[DD-PBE0 on HSE06 geometries] A-type lanthanum oxide, oxygen divacancy (VO–VO), charge +1, spin 1/2, on the O site with 6 La at a mean 2.73 Å and the O site with 4 La at a mean 2.39 Å, about Cs symmetry, nucleus: La with 6 O at 2.35 to 2.71 Å, with the most spin (remark: hardly checked against measurements for such a metal; the orbital term is left out, and may be large; the isotropic part lacks core polarization): isotropic hyperfine constant a_iso of ¹³⁹La = 216 MHz, ¹³⁹La dipolar hyperfine term A_dip (A∥ = A_iso + 2A_dip) = 24.2 MHz